compound & symmetry & system & theory & remark & result & experiment \\
\hline
Sb$_{2}$Te$_{3}$ & R$\bar{3}$c & -1% uniaxial strain along [1-100] & r2SCAN & - & lattice constant a 7.741 Å; lattice constant c 21.80 Å; density 5.330 g/cm³; mean distance to the nearest neighbour 2.875 Å; longest distance from Sb to its first shell of neighbours 3.507 Å; mean transverse strain 4.275 % & unstrained Sb2Te3 (R-3m): density = 6.5 g/cm³ (300 K) \\
Sc3Ga & I4/mmm & - & LDA & doubtful: it includes the strain energy of another functional's geometry & energy of formation -0.29 eV/atom & - \\
NbS$_{2}$ & Fmm2 & - & EV93 & - & calculated band gap 0.00 eV & NbS2 (2H, P63/mmc): band gap = 0 eV (a metal, no gap) \\
Ti$_{4}$NbW$_{3}$Cu$_{4}$ & P$\bar{1}$ & at 2.5 GPa & r2SCAN & - & density of states within about 0.4 eV of the Fermi level 0.628 states/eV per atom & - \\
C$_{2}$CuN$_{2}$Se$_{2}$ & C2/m & at 1 GPa & r2SCAN+D4 & doubtful & density of states within about 0.2 eV of the Fermi level 0.265 states/eV per atom; largest spin moment on one atom 0.187 μB & - \\
RuGe2 & P4/mmm & on the lattice of RuSi2 & MACE-MPA-0 (machine-learned potential) & - & shear modulus (Hill average) 93.49 GPa; Young's modulus (Hill average) 255.0 GPa; elastic constant C11 437.0 GPa; elastic constant C12 173.6 GPa; elastic constant C13 265.4 GPa; elastic constant C33 615.8 GPa & - \\
CrHf$_{2}$Pd & Fm$\bar{3}$m & - & r2SCAN & - & energy of formation -0.17 eV/atom & - \\
TiVO$_{4}$ & Pmc2$_{1}$ & on the lattice of NbVO4 & HSEsol & doubtful & calculated band gap 2.46 eV & - \\
Sr$_{2}$Bi$_{2}$O$_{2}$Se$_{3}$ & C2/m & at 2 GPa & HSE06 & - & calculated smallest direct gap 1.758 eV & - \\
Ca$_{2}$MnI$_{6}$ & P$\bar{3}$1m & at 0.5 GPa & rev-vdW-DF2 & - & net moment 0.56 μB/atom & - \\
MgBe4SSe4 & R3m & +3% biaxial strain in the (10-10) plane & PET-OMAD-S (machine-learned potential) & - & energy relative to the unstrained cell 14.34 meV/atom; mean in-plane stress, positive in tension 4.122 GPa & - \\
YCu$_{3}$B$_{2}$ & P6/mmm & - & PBEsol & - & elastic constant C33 206.9 GPa; elastic constant C44 107.2 GPa; Poisson's ratio (Hill average) 0.296; longitudinal speed of sound in a polycrystal 6.129 km/s; transverse speed of sound in a polycrystal 3.299 km/s; elastic Debye temperature 482.9 K & - \\